Simulation summary

* BeTe (110)/Si$_{3}$Ge (112) [diamond structure (110)] interface, fit 3: r2SCAN+rVV10 interface separation work (W$_{sep}$) 1.21 J m⁻², shortest interatomic distance across the interface 2.23 Å, dipole at the interface -0.53 eV
* BeSiN$_{2}$ (010) with a cubic GaN (110) overlayer: r2SCAN+rVV10 with HSE06 band edges barrier height for holes going from the film to the substrate 0.96 eV, barrier height for electrons going from the substrate to the film -2.53 eV
* crystalline Mo$_{3}$WN$_{4}$–HfO$_{2}$ interface: r2SCAN with HSE06 band edges (remark: a learned potential made the glass; doubtful) p-type Schottky barrier 3.68 eV
* ZrPt3 on 4H-SiC(000-1): r2SCAN with HSE06 band edges (remark: this method failed its lab check) n-type Schottky barrier 1.01 eV, p-type Schottky barrier 2.13 eV
* film of TiN (001) on Ta$_{2}$O$_{5}$ (110): r2SCAN+rVV10 with HSE06 band edges n-type Schottky barrier 0.99 eV
* Pm-3m NbO(100) on Pm-3n V3Sn(100): r2SCAN+rVV10 interface separation energy 4.21 J m⁻², shortest interatomic distance across the interface 1.98 Å, Φ(film) − Φ(substrate) -0.46 eV
* junction between In$_{x}$Ga$_{1-x}$P (x = 0.8125) and In$_{x}$Ga$_{1-x}$As (x = 0.875), strained to InP (001): HSE06+SOC barrier height for electrons going from the first layer to the second layer -0.518 eV, barrier height for holes going from the first layer to the second layer -0.481 eV, computed band gap of the first layer 1.368 eV, computed band gap of the second layer 0.369 eV
* R-3m Sb(0001) on Fm-3m Mg2Si(111): r2SCAN+rVV10 with HSE06 band edges (remark: this method failed a lab check: a barrier's change between two metals on one substrate) n-type Schottky barrier 0.46 eV, p-type Schottky barrier 0.08 eV